Pt6WTi (space group No. 187) was studied in LDA, where its calculated E_g equals 0.00 eV. Hf3Te2 (space group No. 139) (+1.5% uniaxial strain along [100]) was studied in rVV10, where its lowest zone-centre optic mode frequency (negative when imaginary) equals 57.11 cm-1.